Calculated properties

[r2SCAN] Mg3Ga4Al7 (space group C2/m): electrons per atom (filled shells, Ga 4s) = 1.2, band centre from the Fermi level (filled shells, Ga 4s) = -6.76 eV, electrons per atom (filled shells, Ga 4p) = 2.7, band centre from the Fermi level (filled shells, Ga 4p) = -3.54 eV, electrons per atom (filled shells, Al 3p) = 2.2, band centre from the Fermi level (filled shells, Al 3p) = -4.29 eV